gas-phase reaction Zr(NMe2)4(AsH3) → Zr(NMe2)4 + AsH3 | ωB97M-V//PBE0-D3(BJ) (remark: not checked against measurements; a ligand is only loosely held) | bond-breaking enthalpy at 298 K 14.7 kJ/mol | ΔG_r at 298 K and 1 bar -23 kJ/mol | ΔG_r at 500 K and 1 bar -50 kJ/mol | ΔG_r at 700 K and 1 bar -77 kJ/mol
gas-phase reaction Zr(OMe)3(OSiMe3) → Zr(OMe)3 + OSiMe3 | r2SCAN-D4//PBE0-D3(BJ) (remark: not checked against measurements) | bond-breaking enthalpy at 298 K 523.7 kJ/mol
gas-phase reaction TaF4I → TaF3I + F | CCSD(T)//PBE0-D3(BJ) | bond-breaking enthalpy at 298 K 571.1 kJ/mol
gas-phase reaction Zr(NH2)(NMe2)3 → Zr(NH2)(NMe2)2 + NMe2 | ωB97M(2)//PBE0-D3(BJ) (remark: not checked against measurements) | bond-breaking enthalpy at 298 K 366.3 kJ/mol
gas-phase reaction PPh3 → PPh2 + Ph | r2SCAN-D4//PBE0-D3(BJ) (remark: not checked against measurements) | bond-breaking enthalpy at 298 K 305.0 kJ/mol
gas-phase reaction Sn(dmamp)2 → Sn(dmamp) + dmamp, dmamp: 1-dimethylamino-2-methyl-2-propoxo | ωB97M(2)//PBE0-D3(BJ) (remark: not checked against measurements) | bond-breaking enthalpy at 298 K 403.0 kJ/mol
gas-phase reaction ZnMe(CF3) → Zn(CF3) + Me | CCSD(T)//PBE0-D3(BJ) (remark: the same calculation in ωB97M-V missed its lab check) | bond-breaking enthalpy at 298 K 323.5 kJ/mol
gas-phase reaction RuCl2 → RuCl + Cl | ωB97M-V//PBE0-D3(BJ) (remark: not checked against measurements; spin-orbit coupling is treated only roughly) | bond-breaking enthalpy at 298 K 384.9 kJ/mol | ΔG_r at 298 K and 1 bar 348 kJ/mol | ΔG_r at 500 K and 1 bar 321 kJ/mol | ΔG_r at 700 K and 1 bar 294 kJ/mol